DFT (r2SCAN) predicts that Sc2PtGa (P2_1/m, no. 11) has a 46 component of the elastic stiffness tensor in Voigt notation of -0.4 GPa.

r2SCAN+rVV10 gives InPS4 (P-1, no. 2) a 11 component of the elastic stiffness tensor in Voigt notation of 81.3 GPa, a 12 component of the elastic stiffness tensor in Voigt notation of 18.1 GPa, a 13 component of the elastic stiffness tensor in Voigt notation of 11.1 GPa, a 22 component of the elastic stiffness tensor in Voigt notation of 29.8 GPa, a 23 component of the elastic stiffness tensor in Voigt notation of 6.1 GPa and a 33 component of the elastic stiffness tensor in Voigt notation of 32.2 GPa.

DFT (r2SCAN) predicts that Cu2ZnF6 (Pnnm) has a 44 component of the elastic stiffness tensor in Voigt notation of 25.9 GPa, a 55 component of the elastic stiffness tensor in Voigt notation of 28.6 GPa and a 66 component of the elastic stiffness tensor in Voigt notation of 28.2 GPa.

DFT (r2SCAN) gives Pd2ScF8 (C2/m, no. 12) a 44 component of the elastic stiffness tensor in Voigt notation of 9.8 GPa, a 55 component of the elastic stiffness tensor in Voigt notation of 14.6 GPa, a 66 component of the elastic stiffness tensor in Voigt notation of 21.7 GPa, a 15 component of the elastic stiffness tensor in Voigt notation of -23.6 GPa, a 25 component of the elastic stiffness tensor in Voigt notation of 0.9 GPa and a 35 component of the elastic stiffness tensor in Voigt notation of -11.0 GPa.